Simulation summary

Crystal & Symmetry & System & Method & Result & experimental value \\
\hline
tetrataenite (FeNi) & - & under an applied pressure of 6 GPa & EAM (force field) & lowest optical phonon frequency at Γ (imaginary shown as negative) 397.7 1/cm & - \\
ordered Cs$_{0.75}$Rb$_{1.25}$O & No. 160 & - & RPBE & lowest optical phonon frequency at Γ (imaginary shown as negative) 41.59 1/cm & - \\
DyMgO$_6$SbSr & No. 216 & - & SevenNet-0 (machine-learned potential) & lowest optical phonon frequency at Γ (imaginary shown as negative) -231.5 1/cm & - \\
MoTa$_3$ & No. 123 & - & DFT-LDA & lowest optical phonon frequency at Γ (imaginary shown as negative) 129.0 1/cm & - \\
w-BN & No. 186 & - & PET-OMAD-S (machine-learned potential) & lowest optical phonon frequency at Γ (imaginary shown as negative) 446.9 1/cm & - \\
CsCl-type BrCs & No. 221 & (110) biaxial strain, ε = +1.2% & DFT (PBEsol) & lowest optical phonon frequency at Γ (imaginary shown as negative) 61.63 1/cm; mean clamped-ion dielectric constant 3.149 & unstrained BrCs (CsCl structure, Pm-3m): electronic permittivity = 2.78 (290 K) \\
ordered Mg$_{0.5}$Zn$_{0.5}$O & No. 115 & - & DFT (PBEsol) & lowest optical phonon frequency at Γ (imaginary shown as negative) 180.5 1/cm & - \\
InGaSeTe & P3m1 & - & PET-MAD-S 1.6 (machine-learned potential) & lowest optical phonon frequency at Γ (imaginary shown as negative) 53.16 1/cm & - \\
Ba2PbP2 & P-4m2 & - & MACE-MPA-0 (machine-learned potential) & lowest optical phonon frequency at Γ (imaginary shown as negative) 33.09 1/cm & - \\
Be$_2$IP & No. 156 & - & PET-OMat-S+D3(BJ) (machine-learned potential) & lowest optical phonon frequency at Γ (imaginary shown as negative) 57.23 1/cm & - \\
AlAsGaIn$_2$Sb$_3$ & No. 38 & - & DFT-LDA & lowest optical phonon frequency at Γ (imaginary shown as negative) 34.43 1/cm & - \\
hexagonal La2O3 & P-3m1 & -2.4% biaxial strain in the (0001) plane, other dimensions held & DFT (PBE) & lowest optical phonon frequency at Γ (imaginary shown as negative) 104.2 1/cm & - \\
spinel CdS$_4$Y$_2$ & No. 227 & (001) biaxial strain, ε = +0.5% & r2SCAN meta-GGA & lowest optical phonon frequency at Γ (imaginary shown as negative) 60.15 1/cm; mean clamped-ion dielectric constant 5.516; polarization-averaged long-wavelength refractive index 2.349 & - \\
CsHf$_2$InO$_6$ & No. 123 & under an applied pressure of 9 GPa & DFT (PBE) & lowest optical phonon frequency at Γ (imaginary shown as negative) -176.3 1/cm & - \\
ordered Ge$_{0.75}$Sn$_{0.25}$ & No. 156 & - & GFN1-xTB (tight binding) & lowest optical phonon frequency at Γ (imaginary shown as negative) 38.30 1/cm & - \\
Bi$_2$SeTe$_2$ & - & sheet & DFT (PBEsol) & lowest optical phonon frequency at Γ (imaginary shown as negative) 38.10 1/cm & - \\